DFT results

- TaIr$_{2}$Cu (I4/mmm, No. 139), +1.6% biaxial strain in the (001) plane, other dimensions held: OFR2 density of states N(E) averaged over approximately E$_{F}$ ± 0.2 eV 0.518 states/eV per atom, average electron speed at the Fermi level 5.311 10⁵ m/s, E$_{strained}$ − E$_{unstrained}$ 12.31 meV per atom, direction-averaged in-plane stress σ$_{ip}$ (positive for tension) 8.653 GPa
- Ca$_{2}$ZnIn$_{3}$ (Cm, No. 8): DFT (r2SCAN) theoretical bandgap energy 0.00 eV
- Ti$_{6}$InSn (P-6m2, No. 187): HISS density of states N(E) averaged over approximately E$_{F}$ ± 0.2 eV 0.483 states/eV per atom
- Mg$_{3}$TaIr$_{4}$ (P4/mmm, No. 123): SevenNet-0 (machine-learned potential) minimum optical phonon frequency ω$_{min}$ at the Γ point (imaginary modes negative) 58.03 cm-1
- BeCu$_{2}$SnTe$_{4}$ (I-4, No. 82): PBEsol+D3(BJ) V/N 25.4 Å^3/atom
- Ag$_{3}$In$_{2}$GaO$_{6}$ (C2/m, No. 12): r²SCAN+D4 highest zone-center phonon frequency of the computed cell 639.5 cm-1, energy relative to the composition-weighted average of AgInO$_{2}$ and AgGaO$_{2}$ in their R-3m forms 13.94 meV per atom
- Zr3Se2 (I4/mmm): rVV10 density of states N(E) averaged over approximately E$_{F}$ ± 0.2 eV 0.405 states/eV per atom, VRH shear modulus G 43.05 GPa, Young's modulus (Voigt–Reuss–Hill average) 105.0 GPa, stiffness matrix element C11 166.9 GPa, stiffness matrix element C12 91.51 GPa, stiffness matrix element C13 29.20 GPa
- NbTi$_{3}$C$_{2}$N$_{2}$ (I4/mmm, No. 139): PET-OMAD-S (machine-learned potential) V/N 9.9 Å^3/atom
- Hg$_{7}$S$_{2}$Se$_{3}$Te$_{2}$ (R3m, No. 160): PET-OMAD-S (machine-learned potential) minimum optical phonon frequency ω$_{min}$ at the Γ point (imaginary modes negative) 12.78 cm-1
- CaY2Te3 (P-3m1): r²SCAN+rVV10 theoretical bandgap energy 0.00 eV
- RbAlC$_{2}$O$_{6}$ (R-3, No. 148): DFT (r2SCAN) V/N 12.2 Å^3/atom
- TaNb$_{2}$N (Cmmm, No. 65): hybrid DFT (HSE06) density of states N(E) averaged over approximately E$_{F}$ ± 0.2 eV 0.483 states/eV per atom, average electron speed at the Fermi level 4.451 10⁵ m/s